DFT results

Compound, Symmetry, Method, net spin moment [μB per atom]
PtAg3, P63/mmc, r2SCAN meta-GGA, 0.0
ZnSc4Hf(AsO4)6, Cm, r2SCAN meta-GGA, 0.0